SnCd2PbAg4S8 (#81); r²SCAN+rVV10; net moment 0.00 μB per atom
AuY2 (#62); r²SCAN; net moment 0.00 μB per atom
Ca2Cs3F7 (#139); r²SCAN+rVV10; net moment 0.00 μB per atom
TcSn4Ti15O40 (#2); r²SCAN; net moment 0.00 μB per atom
Ga3Zr (#221); r²SCAN; net moment 0.00 μB per atom
In7Ni9K2Sb4 (#166); r²SCAN+rVV10; net moment 0.00 μB per atom
GaInO3 (#148); r²SCAN; net moment 0.00 μB per atom
AlCuPd2 (#139); r²SCAN; net moment 0.00 μB per atom
BiPbBaSbO6 (#31); r²SCAN; net moment 0.00 μB per atom
AlScZnO4 (#160); r²SCAN; net moment 0.00 μB per atom
sodium zinc orthosilicate (Na2ZnSiO4) (#7); HSE06; net moment 0.00 μB per atom
InMgCuBaSe4 (#82); r²SCAN; net moment 0.00 μB per atom
Ru3SrKAs3 (#129); r²SCAN+rVV10; net moment 0.00 μB per atom
MoWSe2S2 (#187); r²SCAN+rVV10; net moment 0.00 μB per atom
AlRuReSi2 (#107); r²SCAN; net moment 0.00 μB per atom
NiLa4Li (#216); r²SCAN; net moment 0.03 μB per atom
AgMg2AlSe4 (I-42m); r²SCAN+rVV10; net moment 0.00 μB per atom
Bi7Ge6SbO24 (#146); HSE06; net moment 0.00 μB per atom
InIrOsHf (#216); r²SCAN; net moment 0.00 μB per atom
Ga38Co39Zr3 (#83); r²SCAN (remark: the magnetic order is undecided); net moment 0.08 μB per atom
barium zincate (BaZnO2) (#152); r²SCAN; net moment 0.00 μB per atom
Ga4Mg5Li2Te12 (#1); r²SCAN; net moment 0.00 μB per atom
Be3CdTe4 (#215); r²SCAN+rVV10; net moment 0.00 μB per atom
Zr3KO2N2 (#186); PBEsol; net moment 0.00 μB per atom